Within r2SCAN+rVV10, SrF$_{2}$(110)/TiAl(110) (remark: this method missed its lab check) is found to have an ion-clamped dielectric constant of the film perpendicular to its plane of 2.18. Within r2SCAN+rVV10, YOF(0001)/TaC(100) (remark: this method missed its lab check) is found to have an ion-clamped dielectric constant of the film perpendicular to its plane of 3.11.